Q: What does r2SCAN + T-matrix and Boltzmann transport give for Y on C's site in 4H-SiC (P63mc) (4H polytype, quasi-cubic (k) C site, charge +2, 1 unpaired electron, Y relaxed off the site, no free-carrier scattering, averaged over directions) (remark: this method missed its lab check on dopants that give free carriers; the defect's scattering is probably a little low; leaves out scattering by the defect's spin or reorientation)?
A: The defect concentration for a 10% reduction in lattice thermal conductivity at room temperature is 1.3e+18 cm^-3 and the defect concentration for a 50% reduction in lattice thermal conductivity at room temperature is 2e+19 cm^-3.

Q: What does HSE06 (partly with r2SCAN force constants) + T-matrix and Boltzmann transport give for Ru incorporated on the Al sublattice in 2H-aluminum nitride (charge state +1, free-carrier scattering neglected, directionally averaged) (remark: the same calculation in r2SCAN missed its lab check on dopants that give free carriers; the defect's scattering is probably a little low; from a small supercell, whose images affect the defect strongly)?
A: The defect concentration for a 10% reduction in lattice thermal conductivity at room temperature is 2.6e+18 cm^-3 and the defect concentration for a 50% reduction in lattice thermal conductivity at room temperature is 5.2e+19 cm^-3.

Q: What does r2SCAN + T-matrix and Boltzmann transport give for S incorporated on the O sublattice in indium gallium zinc oxide (R3m) (uncharged defect, oxygen position with 1 Ga and 3 Zn in the first shell, ordered lattice, mean over crystal directions) (remark: this method missed its lab check; the real, disordered material conducts heat much less well)?
A: The defect concentration for a 10% reduction in lattice thermal conductivity at room temperature is 7.3e+19 cm^-3.

Task: estimate the r2SCAN + T-matrix and Boltzmann transport result for Co incorporated on the Mg sublattice in magnesium oxide (Fm-3m) (uncharged, 3 unpaired e⁻) (remark: this method missed its lab check; leaves out scattering by the defect's spin or reorientation).
Answer: defect concentration for a 10% reduction in lattice thermal conductivity at room temperature 5.4e+19 cm^-3